Simulation summary

r²SCAN+U predicts that monoclinic VFeO4 (Cc) has a largest altermagnetic splitting of 0.58 eV, a mean altermagnetic splitting of 0.087 eV and a lead of the best altermagnetic order over the best other of 7.6 meV per magnetic atom.

r²SCAN+U+rVV10 gives tetragonal MoTiBr6 (P42/m) a largest altermagnetic splitting of 0.47 eV, a mean altermagnetic splitting of 0.124 eV and a lead of the best altermagnetic order over the best other of 0.1 meV per magnetic atom.

r²SCAN+U gives orthorhombic FeSeO4 (Cmcm) a largest altermagnetic splitting of 0.03 eV, a mean altermagnetic splitting of 0.008 eV and a lead of the best altermagnetic order over the best other of 3.1 meV per magnetic atom.

r²SCAN+U predicts that tetragonal CrCsICl2 (P42/mcm) has a largest altermagnetic splitting of 0.52 eV, a mean altermagnetic splitting of 0.075 eV and a lead of the best altermagnetic order over the best other of 10.8 meV per magnetic atom.

r²SCAN predicts that monoclinic CuFeO5As (C2/c) has a largest altermagnetic splitting of 0.34 eV, a mean altermagnetic splitting of 0.062 eV and a lead of the best altermagnetic order over the best other of 20.9 meV per magnetic atom.

r²SCAN+U predicts that α-FeBiO3 has a largest altermagnetic splitting of 0.32 eV, a mean altermagnetic splitting of 0.052 eV and a lead of the best altermagnetic order over the best other of 58.6 meV per magnetic atom.

r²SCAN gives tetragonal Mn2NaSbTe (I41md) a largest altermagnetic splitting of 0.58 eV, a mean altermagnetic splitting of 0.225 eV and a lead of the best altermagnetic order over the best other of 0.9 meV per magnetic atom.

r²SCAN+U gives orthorhombic V2Cu2O7 (Fdd2) a largest altermagnetic splitting of 0.11 eV, a mean altermagnetic splitting of 0.017 eV and a lead of the best altermagnetic order over the best other of 2.2 meV per magnetic atom.

r²SCAN+U gives Mn2OF2 (Pna21) a largest altermagnetic splitting of 0.09 eV, a mean altermagnetic splitting of 0.015 eV and a lead of the best altermagnetic order over the best other of 5.8 meV per magnetic atom.

r²SCAN+U predicts that monoclinic CrLi2Cl4 (C2/c) has a largest altermagnetic splitting of 0.03 eV, a mean altermagnetic splitting of 0.008 eV and a lead of the best altermagnetic order over the best other of 0.1 meV per magnetic atom.

r²SCAN+U gives beta-FeNaO2 a largest altermagnetic splitting of 0.21 eV, a mean altermagnetic splitting of 0.022 eV and a lead of the best altermagnetic order over the best other of 63.5 meV per magnetic atom.

r²SCAN+U predicts that tetragonal CoF3 (I4/mcm) has a largest altermagnetic splitting of 0.32 eV, a mean altermagnetic splitting of 0.065 eV and a lead of the best altermagnetic order over the best other of 56.7 meV per magnetic atom.